Simulation summary

| Crystal | Symmetry | Method | Remark | Bulk modulus B [GPa] |
|---|---|---|---|---|
| HfPdAgAl | F-43m | PBEsol | - | 154 |
| NbRu₃Si₂ | P4/mmm | PBEsol | - | 269 |
| Pb₂P₂Te₅ | P-3m1 | rVV10 | - | 43 |
| BaLaAuGa | F-43m | PBEsol | - | 49 |
| In₃Zn | Pm-3m | PET-OMAD-S (machine-learned potential) | - | 43 |
| CoPd₅GeSi₂ | Amm2 | PBEsol | - | 191 |
| Hf₂Mn₃Fe | R-3m | HSE06 | doubtful | 103 |
| Ga₇N₂P₄As | R3m | PET-OMat-S (machine-learned potential) | - | 81 |